Computed values

We ran r2SCAN+rVV10 on Ba2Ag(PO4)2 [C2/m] and found that its mean atomic volume is 16.4 Å3/atom.